Calculated properties

Within rev-vdW-DF2//r2SCAN+rVV10, the removal of one surface atom as Pd(g) on initially bare Pd(111), after adsorbing 11.4 O per nm² (0.79 nm² cell) (remark: not checked against measurements; a rebuilt layer, which a real surface needn't reach; an upper bound; its electronic state is in doubt; r2SCAN+rVV10's magnetism here may be an artefact) is found to have an E_rem, lowest value among the sites found, any ligands sourced from the surface of 4.36 eV. The removal of one surface atom as Ge(g) on N-adsorbed Ge(100) (θ = 9.4 N/nm², clean starting surface: p(2×2), buckled dimers) (surface area of 1.28 nm² per cell) was studied in RPBE//r2SCAN+rVV10 (remark: not checked against measurements; a rebuilt layer, which a real surface needn't reach; an upper bound), where its E_rem, lowest value among the sites found, any ligands sourced from the surface equals 4.91 eV. The removal of one surface atom as Ti(g) on rearranged form of bare C54-TiSi2(001), after adsorbing 0.6 Br per nm² (1.57 nm² cell) was studied in RPBE//r2SCAN+rVV10 (remark: not checked against measurements; a rebuilt layer, which a real surface needn't reach; an upper bound), where its E_rem, lowest value among the sites found, any ligands sourced from the surface equals 6.45 eV. Within r2SCAN+rVV10, the removal of one surface atom as GeO(g) on initially bare Si0.5Ge0.5(100), with buckled dimers (p(2×2)), after adsorbing 3.3 O per nm² (1.23 nm² cell) (remark: not checked against measurements; a rebuilt layer, which a real surface needn't reach; an upper bound; one random arrangement of the alloy) is found to have an E_rem, lowest value among the sites found, any ligands sourced from the surface of 4.93 eV. The removal of one surface atom as SiF2(g) on Si(100)-(2×1), with one Br on each dimer atom, after replacing 1.7 Br per nm² by F (1.18 nm² cell) was studied in HSE06//r2SCAN+rVV10 (remark: not checked against measurements; an upper bound), where its E_rem, lowest value among the sites found, any ligands sourced from the surface equals 4.63 eV. Within r2SCAN+rVV10, the removal of one surface atom as Zr(g) on initially clean ZrN(100) after O-for-N substitution at 7.2 nm⁻² (surface area of 0.84 nm² per cell) (remark: not checked against measurements; an upper bound) is found to have an E_rem, lowest value among the sites found, any ligands sourced from the surface of 6.83 eV. The removal of one surface atom as GaF(g) on initially bare GaAs(110), after adsorbing 1.5 F per nm² (1.35 nm² cell) was studied in RPBE//r2SCAN+rVV10 (remark: not checked against measurements; a rebuilt layer, which a real surface needn't reach; an upper bound), where its E_rem, lowest value among the sites found, any ligands sourced from the surface equals 1.22 eV. The removal of one surface atom as H2O(g) on pristine hexagonal-phase La2O3(0001) slab after HBr adsorption at 1.7 per nm² (surface area of 1.20 nm² per cell) was studied in HSE06//r2SCAN+rVV10 (remark: not checked against measurements; an upper bound), where its E_rem, lowest value among the sites found, any ligands sourced from the surface equals 1.41 eV. Within RPBE//r2SCAN+rVV10, the removal of one surface atom as RhF3(g) on Rh(100) slab, initially bare, with F surface coverage of 7.0 atoms per square nanometre (surface area of 1.15 nm² per cell) (remark: not checked against measurements; an upper bound) is found to have an E_rem, lowest value among the sites found, any ligands sourced from the surface of 3.84 eV. Within r2SCAN+rVV10, the removal of one surface atom as H2O(g) on α-MoO3(010) following HBr adsorption on the bare surface to θ = 7.0 nm⁻² (surface area of 1.29 nm² per cell) (remark: not checked against measurements; a rebuilt layer, which a real surface needn't reach; an upper bound; the slab may be too thin) is found to have an E_rem, lowest value among the sites found, any ligands sourced from the surface of 0.92 eV. The removal of one surface atom as CuCl(g) on initially bare Cu2O(111), after replacing 7.3 O per nm² by 2 Cl each (1.24 nm² cell) was studied in r2SCAN+rVV10 (remark: not checked against measurements; a rebuilt layer, which a real surface needn't reach; an upper bound), where its E_rem, lowest value among the sites found, any ligands sourced from the surface equals 2.60 eV. Within HSE06//r2SCAN+rVV10, the removal of one surface atom as CO2(g) on 3.7 O/nm² adsorbed on the initially bare 4H-SiC (11-20) surface (surface area of 1.07 nm² per cell) (remark: not checked against measurements; a lower structure may exist; a rebuilt layer, which a real surface needn't reach; an upper bound) is found to have an E_rem, lowest value among the sites found, any ligands sourced from the surface of 7.82 eV.